{"compound": "2H-SiC", "space_group": "P63mc", "method": "PW91", "total-energy difference E − E_R3m [meV per atom]": 4.68}